polar orthorhombic (Pca21) HfO2 with La on 6.25% of the cation sites and compensating vacancies on 1.56% of the O sites, clamped to the polar phase's (001) plane at -2% biaxial strain, in its own lowest orientation, one quasi-random Hf30La2O63 cell | r2SCAN (remark: not checked against measurements) | ΔE vs. polar Pca21 film -22.1 meV per formula unit
Al+Ta co-substituted Hf₀.₅Zr₀.₅O₂ with the tetragonal P42/nmc structure (cation-site fractions: 6.25% Al, 6.25% Ta), epitaxially strained to the (001) plane of the polar phase at -2% biaxial strain, in its own lowest-energy orientation, single Hf₁₄Zr₁₄Al₂Ta₂O₆₄ SQS | r²SCAN+rVV10 (remark: this method missed its lab check; the tetragonal cell is distorted, and is tetragonal only on average) | ΔE vs. polar Pca21 film 14.7 meV per formula unit
tetragonal (P42/nmc) HfO₂:Sc with Sc at a cation-site fraction of 6.25% and compensating V_O at an O-site fraction of 1.56%, epitaxially strained to the (111) plane of the polar phase at 0% biaxial strain, in its own lowest-energy orientation, single Hf₃₀Sc₂O₆₃ SQS | PBEsol (remark: the same calculation in r2SCAN+rVV10 missed its lab check; the tetragonal cell is distorted, and is tetragonal only on average) | ΔE vs. polar Pca21 film 43.0 meV per formula unit
tetragonal (P42/nmc) HfO₂:Y with Y at a cation-site fraction of 6.25% and compensating V_O at an O-site fraction of 1.56%, epitaxially strained to the (001) plane of the polar phase at -2% biaxial strain, in its own lowest-energy orientation, single Hf₃₀Y₂O₆₃ SQS | LDA (remark: the same calculation in r2SCAN+rVV10 missed its lab check) | ΔE vs. polar Pca21 film 15.8 meV per formula unit
tetragonal (P42/nmc) ZrO₂:Y with Y at a cation-site fraction of 12.5% and compensating V_O at an O-site fraction of 3.12%, epitaxially strained to the (111) plane of the polar phase at 0% biaxial strain, in its own lowest-energy orientation, single Zr₂₈Y₄O₆₂ SQS | PBEsol (remark: the same calculation in r2SCAN+rVV10 missed its lab check; a more distorted form of the stress-free polar phase is lower) | ΔE vs. polar Pca21 film -43.3 meV per formula unit
tetragonal (P42/nmc) Hf0.5Zr0.5O2 with Sr on 3.12% of the cation sites and compensating vacancies on 1.56% of the O sites, clamped to the polar phase's (111) plane at +1% biaxial strain, in its own lowest orientation, one quasi-random Zr16Hf15SrO63 cell | LDA (remark: the same calculation in r2SCAN+rVV10 missed its lab check) | ΔE vs. polar Pca21 film 21.3 meV per formula unit
antipolar orthorhombic (Pbca) Hf0.5Zr0.5O2 with Ti on 12.5% of the cation sites, clamped to the polar phase's (111) plane at -2% biaxial strain, in its own lowest orientation, one quasi-random Hf14Zr14Ti4O64 cell | HSE06 on r²SCAN+rVV10 geometries (remark: not checked against measurements) | ΔE vs. polar Pca21 film -13.0 meV per formula unit
titanium-doped HfO₂, monoclinic P21/c polymorph, 6.25% cation-site doping, epitaxially strained to the (001) plane of the polar phase at 0% biaxial strain, in its own lowest-energy orientation, single Hf₃₀Ti₂O₆₄ SQS | r2SCAN (remark: not checked against measurements) | ΔE vs. polar Pca21 film -55.3 meV per formula unit
polar orthorhombic (Pca21) HfO2, clamped to the polar phase's (101) plane at +3% biaxial strain, in its own lowest orientation | LDA (remark: not checked against measurements) | ΔE vs. polar Pca21 film 0.0 meV per formula unit
Ba-substituted m-phase HfO₂ (P21/c) with a Ba cation fraction of 6.25% and a compensating O-vacancy fraction of 3.12%, epitaxially strained to the (111) plane of the polar phase at +2% biaxial strain, in its own lowest-energy orientation, single Hf₃₀Ba₂O₆₂ SQS | r2SCAN (remark: not checked against measurements; the monoclinic phase is strongly distorted) | ΔE vs. polar Pca21 film 10.3 meV per formula unit
tetragonal (P42/nmc) Hf₀.₅Zr₀.₅O₂:Mg with Mg at a cation-site fraction of 6.25% and compensating V_O at an O-site fraction of 3.12%, epitaxially strained to the (111) plane of the polar phase at +2% biaxial strain, in its own lowest-energy orientation, single Hf₁₅Zr₁₅Mg₂O₆₂ SQS | HSE06 on r²SCAN+rVV10 geometries (remark: the same calculation in r2SCAN+rVV10 missed its lab check; the tetragonal cell is distorted, and is tetragonal only on average) | ΔE vs. polar Pca21 film -7.0 meV per formula unit
antipolar orthorhombic (Pbca) HfO₂ doped with 6.25 cat.% Sn, epitaxially strained to the (001) plane of the polar phase at -2% biaxial strain, in its own lowest-energy orientation, single Hf₃₀Sn₂O₆₄ SQS | HSE06 on r²SCAN+rVV10 geometries (remark: not checked against measurements) | ΔE vs. polar Pca21 film -50.9 meV per formula unit
polar Pca2₁ phase of ZrO₂ with 12.5 cat.% Ti, epitaxially strained to the (001) plane of the polar phase at +2% biaxial strain, in its own lowest-energy orientation, single Zr₂₈Ti₄O₆₄ SQS | LDA (remark: not checked against measurements) | ΔE vs. polar Pca21 film -11.0 meV per formula unit
cerium-doped Hf₀.₅Zr₀.₅O₂, monoclinic P21/c polymorph, 12.5% cation-site doping, epitaxially strained to the (111) plane of the polar phase at +2% biaxial strain, in its own lowest-energy orientation, single Hf₁₄Zr₁₄Ce₄O₆₄ SQS | HSE06 on r²SCAN+rVV10 geometries (remark: not checked against measurements) | ΔE vs. polar Pca21 film 5.8 meV per formula unit
tetragonal (P42/nmc) Hf0.5Zr0.5O2 with Ca on 6.25% of the cation sites and compensating vacancies on 3.12% of the O sites, clamped to the polar phase's (111) plane at +2% biaxial strain, in its own lowest orientation, one quasi-random Hf15Zr15Ca2O62 cell | LDA (remark: the same calculation in r2SCAN+rVV10 missed its lab check; the tetragonal cell is distorted, and is tetragonal only on average) | ΔE vs. polar Pca21 film -32.0 meV per formula unit
polar orthorhombic (Pca21) ZrO2 with Nd on 6.25% of the cation sites and compensating vacancies on 1.56% of the O sites, clamped to the polar phase's (001) plane at 0% biaxial strain, in its own lowest orientation, one quasi-random Zr30Nd2O63 cell | LDA (remark: not checked against measurements) | ΔE vs. polar Pca21 film 0.0 meV per formula unit
antipolar orthorhombic (Pbca) HfO2 with Gd on 12.5% of the cation sites and compensating vacancies on 3.12% of the O sites, clamped to the polar phase's (111) plane at -2% biaxial strain, in its own lowest orientation, one quasi-random Hf28Gd4O62 cell | r²SCAN+rVV10 (remark: not checked against measurements) | ΔE vs. polar Pca21 film 2.6 meV per formula unit
Be:HfO₂ in the antipolar Pbca phase, 3.12 cation% Be, with compensating V_O on 1.56% of O sites, epitaxially strained to the (001) plane of the polar phase at +2% biaxial strain, in its own lowest-energy orientation, single Hf₃₁BeO₆₃ SQS | PBEsol (remark: not checked against measurements) | ΔE vs. polar Pca21 film -5.5 meV per formula unit
tetragonal (P42/nmc) Hf₀.₅Zr₀.₅O₂:La with La at a cation-site fraction of 12.5% and compensating V_O at an O-site fraction of 3.12%, epitaxially strained to the (001) plane of the polar phase at 0% biaxial strain, in its own lowest-energy orientation, single Hf₁₄Zr₁₄La₄O₆₂ SQS | HSE06 on r²SCAN+rVV10 geometries (remark: the same calculation in r2SCAN+rVV10 missed its lab check; the tetragonal cell is distorted, and is tetragonal only on average) | ΔE vs. polar Pca21 film -14.4 meV per formula unit
polar orthorhombic (Pca21) HfO2 with In on 6.25% of the cation sites and compensating vacancies on 1.56% of the O sites, clamped to the polar phase's (001) plane at +2% biaxial strain, in its own lowest orientation, one quasi-random Hf30In2O63 cell | LDA (remark: not checked against measurements) | ΔE vs. polar Pca21 film -13.4 meV per formula unit
tetragonal (P42/nmc) Hf₀.₅Zr₀.₅O₂:Sr with Sr at a cation-site fraction of 6.25% and compensating V_O at an O-site fraction of 3.12%, epitaxially strained to the (111) plane of the polar phase at +2% biaxial strain, in its own lowest-energy orientation, single Hf₁₅Zr₁₅Sr₂O₆₂ SQS | LDA (remark: the same calculation in r2SCAN+rVV10 missed its lab check; the tetragonal cell is distorted, and is tetragonal only on average) | ΔE vs. polar Pca21 film -31.7 meV per formula unit
polar orthorhombic (Pca21) HfO₂ with Gd on 6.25% of the cation sites and compensating vacancies on 1.56% of the O sites, epitaxially strained to the (111) plane of the polar phase at -2% biaxial strain, in its own lowest-energy orientation, single Hf₃₀Gd₂O₆₃ SQS | LDA (remark: not checked against measurements) | ΔE vs. polar Pca21 film -0.6 meV per formula unit
Hf₀.₅Zr₀.₅O₂ in the monoclinic P21/c structure with 1.56% O-site vacancies, uncompensated, epitaxially strained to the (111) plane of the polar phase at +2% biaxial strain, in its own lowest-energy orientation, single Hf₁₆Zr₁₆O₆₃ SQS | r2SCAN (remark: not checked against measurements) | ΔE vs. polar Pca21 film -17.4 meV per formula unit
vacancy-containing ZrO₂, antipolar o-phase (Pbca), 3.12% of O lattice sites unoccupied without compensation, in-plane lattice fixed to that of the (111)-oriented polar phase under +2% biaxial strain, own lowest-energy orientation, Zr₃₂O₆₂ supercell | PBEsol (remark: not checked against measurements) | ΔE vs. polar Pca21 film -2.8 meV per formula unit